First-principles data

uncovered Mo(110) compared with a NH2/NH3 (3:1)-terminated AlN(0001) surface, one group per top Al atom, initial uptake of MoO2Cl2 after the inhibitor ethanol (100 Pa; a full layer wherever it stays), precursor pressure of 10 Pa; transition-state theory on optB88-vdW//r2SCAN+rVV10 (no better than guessing on published processes) (remark: r2SCAN+rVV10 missed its lab check on sticking probabilities; first steps on ideal surfaces, not a film's selectivity; the limits are for a further step that takes 1 s or no time; this approach missed its lab check on selectivity; uptake on AlN is rough; uptake on Mo(110) is rough); lower limit of log10 r_uptake(Mo(110)) − log10 r_uptake(AlN) at 250 °C: 3.0; lower limit of log10 r_uptake(Mo(110)) − log10 r_uptake(AlN) at 400 °C: 3.6; lower limit of log10 r_uptake(Mo(110)) − log10 r_uptake(AlN) at 550 °C: 3.6; upper limit of the log10 uptake-rate ratio Mo(110)/AlN at 250 °C: 5.9; upper limit of the log10 uptake-rate ratio Mo(110)/AlN at 400 °C: 5.8; upper limit of the log10 uptake-rate ratio Mo(110)/AlN at 550 °C: 5.5